Computed values

SrRuO3 (I4/mcm) / DFT (PBEsol) / near-Fermi-level density of states (DOS, window half-width ≈ 0.2 eV) 0.506 states/eV per atom / spin polarization near EF -22.86 % / maximum spin magnetic moment on a single atom 0.935 Bohr magnetons [experiment: SrRuO3 (perovskite, Pnma): ordered moment 1.4 μB (for Ru, neutron diffraction)]
RuWO5 (No. 107), on the lattice of SnWO5 / PW91 / near-Fermi-level density of states (DOS, window half-width ≈ 0.2 eV) 0.372 states/eV per atom / spin polarization near EF -37.58 % / maximum spin magnetic moment on a single atom 2.114 Bohr magnetons
NiZn (No. 166) / vdW-DF-cx / near-Fermi-level density of states (DOS, window half-width ≈ 0.2 eV) 0.763 states/eV per atom
ZnMn5Ir2 (No. 38) / DFT (PBE) (remark: doubtful) / near-Fermi-level density of states (DOS, window half-width ≈ 0.2 eV) 1.018 states/eV per atom / spin polarization near EF -23.01 % / maximum spin magnetic moment on a single atom 2.864 Bohr magnetons